Calculated properties

NH3-assisted hydrolysis of the Si–H bond of the silicon cluster model Si(SiH3)2F-H in aqueous solution, 3 extra explicit H2O, [etchant] = 1 M, associative pathway; ωB97M-V/SMD//B3LYP-D4 (remark: this method missed its lab check); Gibbs energy of the reactant complex relative to the separated reactants (25 °C) 20.6 kJ/mol; Gibbs energy of the first transition state relative to the separated reactants (Si-O forms and H transfer, 25 °C) 26.6 kJ/mol; Gibbs energy of the intermediate relative to the separated reactants (adduct, 25 °C) 14.4 kJ/mol; Gibbs energy of the second transition state relative to the separated reactants (Si-H breaks and H transfer, 25 °C) 55.0 kJ/mol; Gibbs energy of the product complex relative to the separated reactants (25 °C) -62.6 kJ/mol
reaction in which OH⁻, accompanied by N(CH3)4⁺, splits the Si–N bond of the silicon nitride model fragment Si(NHSiH3)F2-NHSiH3 in an aqueous medium, reactants plus 3 explicit H2O, preformed etchant complex conc. 1 M, associative mechanism; ωB97M-V/SMD//B3LYP-D4 (remark: this method missed its lab check); Gibbs energy of the reactant complex relative to the separated reactants (25 °C) 23.9 kJ/mol; Gibbs energy of the first intermediate relative to the separated reactants (adduct, 25 °C) -55.6 kJ/mol; Gibbs energy of the second transition state relative to the separated reactants (H transfer, 25 °C) -3.5 kJ/mol; Gibbs energy of the second intermediate relative to the separated reactants (adduct, 25 °C) -4.7 kJ/mol; Gibbs energy of the product complex relative to the separated reactants (25 °C) -81.8 kJ/mol
silicon–oxygen bond rupture by OH⁻ together with N(CH3)4⁺ in water for the Si(CH3)(OH)2–OSi(OH)3 cluster representing a low-k organosilicate, reactants plus 3 explicit H2O, preformed etchant complex conc. 1 M, associative mechanism; LC-ωPBE-D3(BJ)/SMD//B3LYP-D4 (remark: this method missed its lab check); Gibbs energy of the reactant complex relative to the separated reactants (25 °C) -30.2 kJ/mol; Gibbs energy of the first transition state relative to the separated reactants (Si-O forms, 25 °C) 34.1 kJ/mol; Gibbs energy of the intermediate relative to the separated reactants (adduct, 25 °C) 18.3 kJ/mol; Gibbs energy of the second transition state relative to the separated reactants (Si-O breaks, 25 °C) 41.1 kJ/mol; Gibbs energy of the product complex relative to the separated reactants (25 °C) -15.2 kJ/mol
hydrolytic cleavage of the gallium–oxygen bond of the Ga2O3 model compound GaF2(H2O)-OGa(OH)2(H2O) by H3O⁺ in aqueous acid, hydrolysis reaction, 3 additional explicit waters, etchant concentration 1 mol/L; LC-ωPBE-D3(BJ)/SMD//B3LYP-D4 (remark: this method missed its lab check; includes the metal's uptake of water; the metal may hold too few waters; forms with a further bridge, which can be much lower, were left out); Gibbs energy of the reactant complex relative to the separated reactants (25 °C) -24.8 kJ/mol; Gibbs energy of the product complex relative to the separated reactants (25 °C) -12.8 kJ/mol
aqueous cleavage of the Sn-O bond of SnF3-OSi(OH)3 (a cluster model of a silicate of Sn) by water, 3 extra explicit H2O, pure water, hydrolysis reaction; ωB97M-V/C-PCM//B3LYP-D4 (remark: this method missed its lab check; includes the metal's uptake of water; the metal may hold too few waters; forms with a further bridge, which can be much lower, were left out); Gibbs energy of the reactant complex relative to the separated reactants (25 °C) -135.3 kJ/mol; Gibbs energy of the transition state relative to the separated reactants (Sn-O breaks, 25 °C) -73.7 kJ/mol; Gibbs energy of the product complex relative to the separated reactants (25 °C) -111.5 kJ/mol
Si-Si bond cleavage in Si(SiH3)F2-SiH3 (a cluster model of silicon) by F⁻ in aqueous solution, 2 extra explicit H2O, [etchant] = 1 M, associative pathway; LC-ωPBE-D3(BJ)/SMD//B3LYP-D4 (remark: this method missed its lab check); Gibbs energy of the reactant complex relative to the separated reactants (25 °C) 22.4 kJ/mol; Gibbs energy of the first transition state relative to the separated reactants (Si-F forms, 25 °C) 30.1 kJ/mol; Gibbs energy of the first intermediate relative to the separated reactants (adduct, 25 °C) -19.8 kJ/mol; Gibbs energy of the second transition state relative to the separated reactants (Si-O forms and Si-Si breaks, 25 °C) 57.7 kJ/mol; Gibbs energy of the second intermediate relative to the separated reactants (with the bond broken and a new group on the center, 25 °C) 50.0 kJ/mol; Gibbs energy of the third transition state relative to the separated reactants (2 H transfers, 25 °C) 44.5 kJ/mol
aqueous-phase acid hydrolysis by H3O⁺ of the Si–O linkage in aluminum silicate modeled as the cluster SiF3-OAl(OH)2(H2O), 3 extra explicit H2O, [etchant] = 1 M, associative pathway; PBE0-D3(BJ)/SMD//B3LYP-D4 (remark: this method missed its lab check; includes the metal's uptake of water; the metal may hold too few waters; forms with a further bridge, which can be much lower, were left out); Gibbs energy of the reactant complex relative to the separated reactants (25 °C) -17.3 kJ/mol; Gibbs energy of the first transition state relative to the separated reactants (Si-O forms and H transfer, 25 °C) 2.5 kJ/mol; Gibbs energy of the first intermediate relative to the separated reactants (adduct, 25 °C) -8.9 kJ/mol; Gibbs energy of the second transition state relative to the separated reactants (2 H transfers, 25 °C) 16.5 kJ/mol; Gibbs energy of the second intermediate relative to the separated reactants (adduct, 25 °C) 1.9 kJ/mol; Gibbs energy of the third transition state relative to the separated reactants (Si-O breaks and H transfer, 25 °C) 25.0 kJ/mol
aqueous cleavage of the Ga-O bond of Ga(OH)2(H2O)-OSn(OH)3 (a cluster model of an oxide of In, Ga, Zn or Sn, such as IGZO or ITO) by HF with H3O⁺, pathway with the new ligand coordinating to the metal first, 3 additional explicit waters, preformed etchant complex at 1 mol/L; ωB97M-V/SMD//B3LYP-D4 (remark: this method missed its lab check; includes the metal's uptake of water; the metal may hold too few waters; forms with a further bridge, which can be much lower, were left out); Gibbs energy of the reactant complex relative to the separated reactants (25 °C) -108.9 kJ/mol; Gibbs energy of the first transition state relative to the separated reactants (Ga-F forms and 2 H transfers, 25 °C) -84.6 kJ/mol; Gibbs energy of the intermediate relative to the separated reactants (with the bond whole and a new group other than water on the metal, 25 °C) -137.4 kJ/mol; Gibbs energy of the second transition state relative to the separated reactants (Ga-O breaks and H transfer, 25 °C) -83.2 kJ/mol; Gibbs energy of the product complex relative to the separated reactants (25 °C) -120.0 kJ/mol
the aqueous oxidation of the Ge-H bond of Ge(GeH3)3-H (a cluster model of germanium) by ClO⁻, 3 further explicit waters, etchant at 1 mol/L, one-step oxidation; PBE0-D3(BJ)/SMD//B3LYP-D4 (remark: this method missed its lab check); Gibbs energy of the reactant complex relative to the separated reactants (25 °C) 29.2 kJ/mol; Gibbs energy of the transition state relative to the separated reactants (Ge-O forms, H-O forms, Ge-H breaks and O-Cl breaks, 25 °C) 84.4 kJ/mol; Gibbs energy of the product complex relative to the separated reactants (25 °C) -308.2 kJ/mol
the aqueous cleavage of the Ga-N bond of GaCl2(H2O)-NHGa(OH)2(H2O) (a cluster model of GaN) by H2O2 (keeping its O-O bond), 3 further explicit waters, etchant at 1 mol/L, a path on which the metal first binds the new group; r²SCAN-D4/SMD//B3LYP-D4 (remark: this method missed its lab check; includes the metal's uptake of water; the metal may hold too few waters; forms with a further bridge, which can be much lower, were left out); Gibbs energy of the reactant complex relative to the separated reactants (25 °C) -5.0 kJ/mol; Gibbs energy of the first transition state relative to the separated reactants (Ga-O forms and H transfer, 25 °C) 11.1 kJ/mol; Gibbs energy of the intermediate relative to the separated reactants (with the bond whole and a new group other than water on the metal, 25 °C) -9.3 kJ/mol; Gibbs energy of the second transition state relative to the separated reactants (Ga-N breaks, 25 °C) 57.0 kJ/mol; Gibbs energy of the product complex relative to the separated reactants (25 °C) -17.9 kJ/mol
wet-etch step in which aqueous HF2⁻ and NH4⁺ together break the Si-Ge bond of the SiGe model Si(GeH3)2(OH)-GeH3, reactants plus 3 explicit H2O, preformed etchant complex conc. 1 M, associative mechanism; LC-ωPBE-D3(BJ)/SMD//B3LYP-D4 (remark: this method missed its lab check); Gibbs energy of the reactant complex relative to the separated reactants (25 °C) 16.1 kJ/mol; Gibbs energy of the first transition state relative to the separated reactants (Si-F forms, 25 °C) 66.0 kJ/mol; Gibbs energy of the first intermediate relative to the separated reactants (adduct, 25 °C) 52.9 kJ/mol; Gibbs energy of the second intermediate relative to the separated reactants (with the bond broken and a new group on the center, 25 °C) 66.2 kJ/mol; Gibbs energy of the third transition state relative to the separated reactants (2 H transfers, 25 °C) 67.2 kJ/mol; Gibbs energy of the product complex relative to the separated reactants (25 °C) -64.8 kJ/mol
aqueous cleavage of the Si-O bond of Si(OSi(OH)3)F2-OSi(OH)3 (a cluster model of SiO2) by HF2⁻, 3 extra explicit H2O, [etchant] = 1 M, associative pathway; LC-ωPBE-D3(BJ)/SMD//B3LYP-D4 (remark: this method missed its lab check); Gibbs energy of the reactant complex relative to the separated reactants (25 °C) -4.5 kJ/mol; Gibbs energy of the first transition state relative to the separated reactants (Si-F forms, 25 °C) 22.6 kJ/mol; Gibbs energy of the first intermediate relative to the separated reactants (adduct, 25 °C) -6.2 kJ/mol; Gibbs energy of the second transition state relative to the separated reactants (Si-F forms and H transfer, 25 °C) 20.0 kJ/mol; Gibbs energy of the second intermediate relative to the separated reactants (adduct, 25 °C) -2.5 kJ/mol; Gibbs energy of the third intermediate relative to the separated reactants (adduct, 25 °C) -10.1 kJ/mol
the aqueous cleavage of the Si-Si bond of Si(OH)3-Si(SiH3)3 (a cluster model of silicon) by water, 3 further explicit waters, in pure water, associative path; LC-ωPBE-D3(BJ)/SMD//B3LYP-D4 (remark: this method missed its lab check); Gibbs energy of the reactant complex relative to the separated reactants (25 °C) 9.4 kJ/mol; Gibbs energy of the first intermediate relative to the separated reactants (adduct, 25 °C) 60.2 kJ/mol; Gibbs energy of the second transition state relative to the separated reactants (Si-Si breaks and H transfer, 25 °C) 83.2 kJ/mol; Gibbs energy of the second intermediate relative to the separated reactants (with the bond broken and a new group on the center, 25 °C) 56.4 kJ/mol; Gibbs energy of the third transition state relative to the separated reactants (2 H transfers, 25 °C) 57.4 kJ/mol; Gibbs energy of the product complex relative to the separated reactants (25 °C) -67.8 kJ/mol
the aqueous oxidation of the Si-Si bond of Si(SiH3)(OH)2-SiH3 (a cluster model of silicon) by HO2⁻, 1 further explicit water, etchant at 1 mol/L, multistep oxidation; DLPNO-CCSD(T)/CBS//B3LYP-D4 plus ωB97M-V/SMD solvation (remark: this method missed its lab check; with so few waters the separated reactants lie too high, so the etchant seems too reactive); Gibbs energy of the reactant complex relative to the separated reactants (25 °C) -13.5 kJ/mol; Gibbs energy of the intermediate relative to the separated reactants (adduct, 25 °C) -9.0 kJ/mol; Gibbs energy of the second transition state relative to the separated reactants (Si-O forms, Si-Si breaks, O-O breaks and H transfer, 25 °C) -3.7 kJ/mol; Gibbs energy of the product complex relative to the separated reactants (25 °C) -567.3 kJ/mol
H3PO4-mediated Si–N bond hydrolysis in Si(OH)3–NHSi(CH3)3 (SiCN cluster model) in water, 3 extra explicit H2O, [etchant] = 1 M, associative pathway; LC-ωPBE-D3(BJ)/SMD//B3LYP-D4 (remark: this method missed its lab check); Gibbs energy of the reactant complex relative to the separated reactants (25 °C) -9.1 kJ/mol; Gibbs energy of the first transition state relative to the separated reactants (Si-O forms, 25 °C) 27.8 kJ/mol; Gibbs energy of the first intermediate relative to the separated reactants (adduct, 25 °C) 20.8 kJ/mol; Gibbs energy of the second intermediate relative to the separated reactants (adduct, 25 °C) 14.8 kJ/mol; Gibbs energy of the third transition state relative to the separated reactants (Si-N breaks, 25 °C) 32.8 kJ/mol; Gibbs energy of the product complex relative to the separated reactants (25 °C) -63.0 kJ/mol
Sc–O bond cleavage by H3PO4 in the scandium silicate cluster model Sc(OH)2(H2O)-OSi(OH)3 in aqueous solution, plus 3 explicit H2O, etchant conc. 1 M, route beginning with attachment of the incoming group to the metal; ωB97M-V/SMD//B3LYP-D4 (remark: this method missed its lab check; includes the metal's uptake of water; the metal may hold too few waters; forms with a further bridge, which can be much lower, were left out); Gibbs energy of the reactant complex relative to the separated reactants (25 °C) -88.1 kJ/mol; Gibbs energy of the first transition state relative to the separated reactants (Sc-O forms, 25 °C) -67.6 kJ/mol; Gibbs energy of the first intermediate relative to the separated reactants (with the bond whole and a new group other than water on the metal, 25 °C) -121.5 kJ/mol; Gibbs energy of the second transition state relative to the separated reactants (H transfer, 25 °C) -79.3 kJ/mol; Gibbs energy of the second intermediate relative to the separated reactants (with the bond whole and a new group other than water on the metal, 25 °C) -86.5 kJ/mol; Gibbs energy of the third transition state relative to the separated reactants (Sc-O breaks, 25 °C) -69.0 kJ/mol
aqueous cleavage of the Ga-O bond of Ga(OH)2(H2O)-OIn(OH)2(H2O) (a cluster model of an oxide of In, Ga, Zn or Sn, such as IGZO or ITO) by F⁻, plus 3 explicit H2O, etchant conc. 1 M, route beginning with attachment of the incoming group to the metal; LC-ωPBE-D3(BJ)/SMD//B3LYP-D4 (remark: this method missed its lab check; includes the metal's uptake of water; the metal may hold too few waters; forms with a further bridge, which can be much lower, were left out); Gibbs energy of the reactant complex relative to the separated reactants (25 °C) -25.3 kJ/mol; Gibbs energy of the first transition state relative to the separated reactants (Ga-F forms, 25 °C) 0.2 kJ/mol; Gibbs energy of the intermediate relative to the separated reactants (with the bond whole and a new group other than water on the metal, 25 °C) -18.9 kJ/mol; Gibbs energy of the second transition state relative to the separated reactants (Ga-O breaks, 25 °C) 4.6 kJ/mol
the aqueous cleavage of the Ge-Ge bond of Ge(OH)-Ge at a corner of a ten-atom cage cut from germanium and capped with H, as on a (111) face (a cluster model of germanium) by OH⁻, 3 further explicit waters, etchant at 1 mol/L, direct path with no adduct; LC-ωPBE-D3(BJ)/SMD//B3LYP-D4 (remark: this method missed its lab check); Gibbs energy of the reactant complex relative to the separated reactants (25 °C) 15.4 kJ/mol; Gibbs energy of the intermediate relative to the separated reactants (with the bond broken and a new group on the center, 25 °C) 78.2 kJ/mol; Gibbs energy of the second transition state relative to the separated reactants (H transfer, 25 °C) 106.0 kJ/mol; Gibbs energy of the product complex relative to the separated reactants (25 °C) 36.3 kJ/mol
oxidation of the Si–Ge bond in the SiGe cluster model Si(GeH3)(OH)F-GeH3 by H2O2 in aqueous solution, 1 M etchant, +3 explicit H2O, multi-step oxidation; LC-ωPBE-D3(BJ)/SMD//B3LYP-D4 (remark: this method missed its lab check); Gibbs energy of the reactant complex relative to the separated reactants (25 °C) 22.0 kJ/mol; Gibbs energy of the intermediate relative to the separated reactants (adduct, 25 °C) 58.4 kJ/mol; Gibbs energy of the second transition state relative to the separated reactants (Ge-O forms, Si-Ge breaks, O-O breaks and H transfer, 25 °C) 104.2 kJ/mol; Gibbs energy of the product complex relative to the separated reactants (25 °C) -448.5 kJ/mol
the aqueous cleavage of the Si-N bond of Si(OSiH3)3-NHSiH3 (a cluster model of silicon oxynitride) by H2F3⁻, 3 further explicit waters, etchant at 1 mol/L, associative path; ωB97M-V/SMD//B3LYP-D4 (remark: this method missed its lab check); Gibbs energy of the reactant complex relative to the separated reactants (25 °C) 25.9 kJ/mol; Gibbs energy of the first transition state relative to the separated reactants (Si-F forms and 2 H transfers, 25 °C) 50.8 kJ/mol; Gibbs energy of the first intermediate relative to the separated reactants (adduct, 25 °C) 31.3 kJ/mol; Gibbs energy of the second transition state relative to the separated reactants (H transfer, 25 °C) 44.7 kJ/mol; Gibbs energy of the second intermediate relative to the separated reactants (adduct, 25 °C) -0.8 kJ/mol; Gibbs energy of the third transition state relative to the separated reactants (Si-N breaks, 25 °C) 12.1 kJ/mol
reaction in which HF2⁻, accompanied by NH4⁺, splits the Si–N bond of the silicon nitride model fragment SiH(OH)2-NHSiH3 in an aqueous medium, reactants plus 3 explicit H2O, preformed etchant complex conc. 1 M, associative mechanism; ωB97M-V/C-PCM//B3LYP-D4 (remark: this method missed its lab check); Gibbs energy of the reactant complex relative to the separated reactants (25 °C) 12.6 kJ/mol; Gibbs energy of the first transition state relative to the separated reactants (Si-F forms, 25 °C) 36.3 kJ/mol; Gibbs energy of the first intermediate relative to the separated reactants (adduct, 25 °C) 31.8 kJ/mol; Gibbs energy of the second transition state relative to the separated reactants (H transfer, 25 °C) 57.3 kJ/mol; Gibbs energy of the second intermediate relative to the separated reactants (adduct, 25 °C) 1.7 kJ/mol; Gibbs energy of the third transition state relative to the separated reactants (Si-N breaks, 25 °C) 8.2 kJ/mol
aqueous-phase Si–N bond cleavage by H2O in the silicon nitride model cluster Si(NH2)3-NH2, in neat water with 6 additional explicit waters, associative route; ωB97M-V/C-PCM//B3LYP-D4 (remark: this method missed its lab check); Gibbs energy of the reactant complex relative to the separated reactants (25 °C) 25.0 kJ/mol; Gibbs energy of the first transition state relative to the separated reactants (Si-O forms, 25 °C) 86.9 kJ/mol; Gibbs energy of the first intermediate relative to the separated reactants (adduct, 25 °C) 4.9 kJ/mol; Gibbs energy of the second intermediate relative to the separated reactants (adduct, 25 °C) 0.0 kJ/mol; Gibbs energy of the second transition state relative to the separated reactants (Si-N breaks, 25 °C) 0.7 kJ/mol; Gibbs energy of the product complex relative to the separated reactants (25 °C) -57.8 kJ/mol
H3O⁺-assisted cleavage of the Si–O bond by HF in water for the Si(OH)3-OSi(OSiH3)3 cluster model of SiO2, reactants plus 3 explicit H2O, preformed etchant complex conc. 1 M, associative mechanism; LC-ωPBE-D3(BJ)/SMD//B3LYP-D4 (remark: this method missed its lab check); Gibbs energy of the reactant complex relative to the separated reactants (25 °C) 30.0 kJ/mol; Gibbs energy of the first transition state relative to the separated reactants (Si-F forms and H transfer, 25 °C) 65.2 kJ/mol; Gibbs energy of the first intermediate relative to the separated reactants (adduct, 25 °C) 37.7 kJ/mol; Gibbs energy of the second intermediate relative to the separated reactants (adduct, 25 °C) 36.8 kJ/mol; Gibbs energy of the third transition state relative to the separated reactants (Si-O breaks, 25 °C) 43.2 kJ/mol; Gibbs energy of the product complex relative to the separated reactants (25 °C) 36.0 kJ/mol
wet-chemical oxidation of the Si-H bond in a Si(SiH3)3-H cluster representing silicon by aqueous HO2⁻, 1 M etchant, +4 explicit H2O, multi-step oxidation; ωB97M-V/C-PCM//B3LYP-D4 (remark: this method missed its lab check); Gibbs energy of the reactant complex relative to the separated reactants (25 °C) 25.1 kJ/mol; Gibbs energy of the first transition state relative to the separated reactants (Si-O forms, 25 °C) 28.1 kJ/mol; Gibbs energy of the intermediate relative to the separated reactants (adduct, 25 °C) 15.5 kJ/mol; Gibbs energy of the product complex relative to the separated reactants (25 °C) -407.3 kJ/mol
cleavage of the Si–Br bond in the Si(SiH3)3–Br cluster model of halogen-etched silicon by OH⁻ in aqueous solution, direct mechanism with no adduct intermediate, 6 additional explicit waters, etchant concentration 1 mol/L; ωB97M-V/SMD//B3LYP-D4 (remark: this method missed its lab check); Gibbs energy of the reactant complex relative to the separated reactants (25 °C) 26.3 kJ/mol; Gibbs energy of the product complex relative to the separated reactants (25 °C) -84.4 kJ/mol
NH3-mediated Si–N bond hydrolysis in Si(CH3)2(NH2)–NHSiH3 (SiCN cluster model) in water, 3 extra explicit H2O, [etchant] = 1 M, associative pathway; LC-ωPBE-D3(BJ)/SMD//B3LYP-D4 (remark: this method missed its lab check); Gibbs energy of the reactant complex relative to the separated reactants (25 °C) 18.3 kJ/mol; Gibbs energy of the first transition state relative to the separated reactants (Si-O forms and H transfer, 25 °C) 83.9 kJ/mol; Gibbs energy of the intermediate relative to the separated reactants (adduct, 25 °C) 16.9 kJ/mol; Gibbs energy of the second transition state relative to the separated reactants (Si-N breaks and 2 H transfers, 25 °C) 59.9 kJ/mol; Gibbs energy of the product complex relative to the separated reactants (25 °C) -7.9 kJ/mol
the aqueous cleavage of the Ge-O bond of Ge(OGeH3)2(OH)-OGeH3 (a cluster model of GeO2) by HF with H3O⁺, 3 further explicit waters, etchant at 1 mol/L, its parts already together, associative path; ωB97M-V/SMD//B3LYP-D4 (remark: this method missed its lab check); Gibbs energy of the reactant complex relative to the separated reactants (25 °C) 12.9 kJ/mol; Gibbs energy of the first transition state relative to the separated reactants (Ge-F forms and 2 H transfers, 25 °C) 29.9 kJ/mol; Gibbs energy of the intermediate relative to the separated reactants (adduct, 25 °C) -0.9 kJ/mol; Gibbs energy of the second transition state relative to the separated reactants (Ge-O breaks, 25 °C) 14.9 kJ/mol; Gibbs energy of the product complex relative to the separated reactants (25 °C) 5.8 kJ/mol
the aqueous oxidation of the Si-C bond of Si(OSiH3)2(OH)-CH3 (a cluster model of a low-k organosilicate) by peracetic acid, 3 further explicit waters, etchant at 1 mol/L, multistep oxidation; PBE0-D3(BJ)/SMD//B3LYP-D4 (remark: this method missed its lab check); Gibbs energy of the reactant complex relative to the separated reactants (25 °C) 18.9 kJ/mol; Gibbs energy of the first transition state relative to the separated reactants (Si-O forms and 3 H transfers, 25 °C) 101.1 kJ/mol; Gibbs energy of the intermediate relative to the separated reactants (adduct, 25 °C) 77.5 kJ/mol; Gibbs energy of the second transition state relative to the separated reactants (C-O forms, Si-C breaks, O-O breaks and 3 H transfers, 25 °C) 139.3 kJ/mol; Gibbs energy of the product complex relative to the separated reactants (25 °C) -311.5 kJ/mol
hydrolytic cleavage of the niobium–oxygen bond of the Nb2O5 model compound NbO(OH)2-ONbO(OH)2 by H3O⁺ in aqueous acid, hydrolysis reaction, 3 additional explicit waters, etchant concentration 1 mol/L; ωB97M-V/C-PCM//B3LYP-D4 (remark: this method missed its lab check; includes the metal's uptake of water; the metal may hold too few waters; forms with a further bridge, which can be much lower, were left out); Gibbs energy of the reactant complex relative to the separated reactants (25 °C) -48.4 kJ/mol; Gibbs energy of the transition state relative to the separated reactants (Nb-O breaks, 25 °C) -18.4 kJ/mol; Gibbs energy of the product complex relative to the separated reactants (25 °C) -16.1 kJ/mol
oxidative attack of aqueous H2O2, together with HCl, on the Si–Ge bond of the SiGe model cluster Si(GeH3)2(OH)-GeH3, multi-step oxidation pathway, 3 extra explicit waters, 1 mol L⁻¹ pre-associated etchant; ωB97M-V/C-PCM//B3LYP-D4 (remark: this method missed its lab check); Gibbs energy of the reactant complex relative to the separated reactants (25 °C) 24.9 kJ/mol; Gibbs energy of the intermediate relative to the separated reactants (adduct, 25 °C) 54.1 kJ/mol; Gibbs energy of the product complex relative to the separated reactants (25 °C) -444.2 kJ/mol
H3PO4-induced splitting of SiF3-NHSi(CH3)3 (SiCN model cluster) at its Si–N bond under aqueous conditions, 3 extra explicit H2O, [etchant] = 1 M, associative pathway; PBE0-D3(BJ)/SMD//B3LYP-D4 (remark: this method missed its lab check); Gibbs energy of the reactant complex relative to the separated reactants (25 °C) 27.8 kJ/mol; Gibbs energy of the first intermediate relative to the separated reactants (adduct, 25 °C) 13.7 kJ/mol; Gibbs energy of the second transition state relative to the separated reactants (H transfer, 25 °C) 15.8 kJ/mol; Gibbs energy of the second intermediate relative to the separated reactants (adduct, 25 °C) -13.7 kJ/mol; Gibbs energy of the third transition state relative to the separated reactants (Si-O forms, 25 °C) 10.7 kJ/mol; Gibbs energy of the third intermediate relative to the separated reactants (adduct, 25 °C) -31.6 kJ/mol
Ge–Ge bond breaking in GeH(GeH3)(OH)–GeH3 by neutral HF accompanied by H3O⁺ in aqueous medium, a molecular model of germanium, reactants plus 3 explicit H2O, preformed etchant complex conc. 1 M, associative mechanism; ωB97M-V/C-PCM//B3LYP-D4 (remark: this method missed its lab check); Gibbs energy of the reactant complex relative to the separated reactants (25 °C) 20.3 kJ/mol; Gibbs energy of the first transition state relative to the separated reactants (Ge-F forms and H transfer, 25 °C) 22.6 kJ/mol; Gibbs energy of the first intermediate relative to the separated reactants (adduct, 25 °C) 10.5 kJ/mol; Gibbs energy of the second transition state relative to the separated reactants (Ge-Ge breaks, 25 °C) 169.4 kJ/mol; Gibbs energy of the second intermediate relative to the separated reactants (with the bond broken and a new group on the center, 25 °C) 158.7 kJ/mol; Gibbs energy of the product complex relative to the separated reactants (25 °C) 2.2 kJ/mol